First-principles data

Calculations on a substitutional F impurity at the Ge site in zinc-blende GeSi with r2SCAN with HSE06 band edges (remark: unreliable, as a larger cell changes the relaxation energy greatly) yield a mean energy of the phonons coupled to hole capture by a centre of charge -1 of 24 meV.